Formula  Space group  Case  Method  Remark  Result
Ca6SnO8  #225  oxygen self-interstitial  r2SCAN with HSE06 band edges  -  number of unpaired electrons in the +2 charge state 2; number of unpaired electrons in the +1 charge state 1; number of unpaired electrons in the 0 charge state 0.00; number of unpaired electrons in the -1 charge state 1; number of unpaired electrons in the -2 charge state 0.00
Ba3Hf2O7  I4/mmm  K on Ba's site, site 4e at 0 0 0.19  r2SCAN with HSE06 band edges  -  number of unpaired electrons in the +1 charge state 0.00; number of unpaired electrons in the 0 charge state 1; number of unpaired electrons in the -1 charge state 0.00
ordered Sn0.25Ge0.75O2  #71  oxygen self-interstitial  r2SCAN with HSE06 band edges  -  number of unpaired electrons in the +1 charge state 1; number of unpaired electrons in the 0 charge state 0.00; number of unpaired electrons in the -2 charge state 0.00
10H-ZnS  #186  indium-on-zinc substitution, Wyckoff position 2b at (1/3, 2/3, 0.1)  r2SCAN with HSE06 band edges  further charges may be stable  number of unpaired electrons in the +1 charge state 0.00; number of unpaired electrons in the 0 charge state 1